Simulation summary

Q: What does PBEsol (partly with r2SCAN force constants) + T-matrix and Boltzmann transport give for S_{O} in corundum-type gallium(III) oxide (isotropic average, with 1e20 neutral defects per cm³) (remark: the same calculation in r2SCAN missed its lab check)?
A: The lattice thermal conductivity reduction at 300 K is 9.9 % and the additional thermal resistivity at 300 K is 7.2 m K/kW.

Task: estimate the r2SCAN + T-matrix and Boltzmann transport result for Sr on Si's site in β-Si3N4 (P63/m) (charge -2, Sr relaxed off the site, like an interstitial beside a vacancy, no free-carrier scattering, 1e20 defects/cm³, averaged over directions) (remark: this method missed its lab check on dopants that give free carriers; the defect's scattering is probably a little low; this method makes the pure crystal's conductivity far too high; a defect's relative effect may be much too large).
Answer: lattice thermal conductivity reduction at 300 K 69 %